| crystal | symmetry | case | method | remark | result |
|---|---|---|---|---|---|
| (11-20)-oriented LaAgPb surface | P6$_3$mc, no. 186 | 9.7 Å thin film | HSE06 | doubtful: it includes the strain energy of another functional's geometry | γ$_{surf}$ 0.98 J/m^2 |
| RbLiCd$_3$O$_4$ | Cm, no. 8 | - | MACE-MPA-0+D3(BJ) (machine-learned potential) | - | arithmetic mean of the Voigt and Reuss shear moduli 25.04 GPa; modulus of elasticity (Hill average) 66.65 GPa; ν$_H$ 0.331; v$_L$ (polycrystal) 4.151 km/s; aggregate shear-wave velocity V$_S$ 2.087 km/s; Debye temperature from elastic wave velocities 277.4 K |
| V$_2$WB$_6$ | P6/mmm, no. 191 | neutral vacancy on the B sublattice ($\mathrm{v_{B}}$), cell size N$_{atoms}$ = 27 | OFR2 | - | density of states N(E) averaged over approximately E$_F$ ± 0.4 eV 0.389 states/eV per atom |
| MgZn$_5$Ge$_3$O$_{12}$ | P1, no. 1 | - | r²SCAN | - | effective mass of electrons 0.32 m₀ |
| (10-10)-oriented Sc$_3$Pt$_2$Ga$_3$ surface | P-62m, no. 189 | 12.2 Å thin film | r²SCAN | - | work function 3.65 eV |
| (010)-oriented In$_3$AsSb$_2$ surface | Cmc2$_1$, no. 36 | 9.3 Å thin film | WC | - | work function 4.26 eV |
| NiSbO$_2$ | C222$_1$, no. 20 | neutral vacancy on the Sb sublattice ($\mathrm{V_{Sb}}$), cell size N$_{atoms}$ = 32 | r²SCAN | doubtful: the average over energy may be far from the value at the Fermi level itself, and can even change the other way | density of states N(E) averaged over approximately E$_F$ ± 0.4 eV 0.120 states/eV per atom; spin polarization around the Fermi energy -92.72 % |
| Ag$_4$Cu$_4$PO$_5$ | C2, no. 5 | far configuration | LDA | doubtful: it includes the strain energy of another functional's geometry | pairwise interaction energy ΔE$_{int}$ (positive = repulsive) 0.293 eV |
| FePt$_3$Ni$_8$ | P2/m, no. 10 | neutral vacancy on the Ni sublattice ($\mathrm{V_{Ni}}$) (site 1 of 5), 24-site supercell, all Δμ = 0 relative to the elemental phases | HSE06 | doubtful: it includes the strain energy of another functional's geometry | formation energy 1.59 eV |
| HfIrCuAl | F-43m | - | HSE06 | - | density of states N(E) averaged over approximately E$_F$ ± 0.2 eV 0.503 states/eV per atom; mean magnitude of the group velocity on the Fermi surface 4.990 10⁵ m/s |
| Fr$_2$Se$_3$ | Cmc2$_1$, no. 36 | - | r²SCAN | - | effective mass of electrons 0.53 m₀ |
| ordered Ba$_{0.5}$Sr$_{0.5}$Ga$_2$O$_4$ | Imm2, no. 44 | neutral Cu in an interstitial position ($\mathrm{Cu_{i}}$), 28-site supercell, all Δμ = 0 relative to the elemental phases | HSE06 | doubtful: it includes the strain energy of another functional's geometry | formation energy 3.11 eV |
| Be$_2$Ru | P6$_3$/mmc, no. 194 | neutral vacancy on the Be sublattice ($\mathrm{V_{Be}}$) (site 1 of 2), cell size N$_{atoms}$ = 36 | HSE06 | - | density of states N(E) averaged over approximately E$_F$ ± 0.4 eV 0.501 states/eV per atom |
| LaY6LuSi8 | Cm | - | HSE06 | - | volume 22.0 Å3/atom |
| YbPtBi | F-43m | Pd substituting for Pt, 1 in 16 | r²SCAN | - | density of states N(E) averaged over approximately E$_F$ ± 0.4 eV 5.650 states/eV per atom |
| CoNiSi | Pnma, no. 62 | Mg-on-Si substitution ($\mathrm{Mg_{Si}}$), substituted fraction x = 1/8 | HSE12 | doubtful: the average over energy may be far from the value at the Fermi level itself, and can even change the other way | density of states N(E) averaged over approximately E$_F$ ± 0.4 eV 0.203 states/eV per atom |